DFT results

Si, substitutional boron impurity (B_Si), charge -1, Td symmetry, local vibrational mode: the only one, 3-fold degenerate by r²SCAN -> fractional contribution of the defect's boron atom to the kinetic energy of the mode 0.79, largest single-atom fractional contribution to the mode kinetic energy among the 3 Si neighbors 2.08 Å away from the B of the defect 0.05, kinetic energy fraction of the mode localized on the 2nd largest contributor of the 3 Si neighbors at 2.08 Å from the defect B 0.05, fractional contribution to the mode kinetic energy from a Si neighbour 2.09 Å away from the B of the defect 0.05, kinetic energy fraction of the mode localised on the 3rd largest contributor of the 3 Si neighbours at 2.08 Å from the defect B 0.05
dissociation of adsorbed Rh(CH₃C(O)CHC(CH₂)O)(acac) into Rh(acac)* and CH₃C(O)CHC(CH₂)O* on Rh(211), acac: acetylacetonate by rev-vdW-DF2 -> breaking Rh-O bond distance at the TS 2.32 angstrom, transition-state imaginary-mode wavenumber with immobile slab atoms, sign dropped 31 cm⁻¹, transition-state net Bader charge of the adsorbate -0.81 e, zero-point vibrational energy correction to the forward reaction barrier -0.01 eV